compound  symmetry  system  theory  remark  result
PbGeSe2  P4/mmm  on the lattice of CdPbSe2  PBEsol  -  theoretical energy band gap 0.0 eV
AlGaCdS4  -  sheet  r²SCAN  -  density of states within about 0.2 eV of the Fermi energy 0.242 states/eV per atom
Nb₂N  P-3m1, trigonal  -  PBE  -  density of states within about 0.2 eV of the Fermi energy 0.375 states/eV per atom; Fermi velocity averaged over the Fermi surface 6.269 10⁵ m/s
SnGe  P6₃mc, hexagonal  -0.8% uniaxial strain parallel to [11-20]  LDA  without LO-TO splitting  top zone-centre optical mode 244 cm^-1